Simulation summary

GaP, nanosheet, at the lattice parameters of GaAs by PBE => ionization potential 5.3 eV
WMoSeS2Te, sheet, -0.8% uniaxial strain along a shortest lattice vector by HSE06@PBE (remark: doubtful) => ionization potential 6.1 eV
MoSeTe, nanosheet by HSE06@PBE => ionization potential 5.1 eV
Pb2SSe, sheet, +2% uniaxial strain in its plane, at right angles to a shortest lattice vector, other dimensions held by PBE (remark: doubtful) => ionization potential 4.5 eV